First-principles data

NaCuO2 [C2/m, No. 12] by derived from r2SCAN, and from the RPA on the lowest face (on RPBE's orbitals, with r2SCAN's relaxation) => RPA Griffith toughness 0.265 MPa √m
ZnSiN2 [Pmc21] by DD-r2SCANH with spin-orbit coupling => calculated band gap 4.92 eV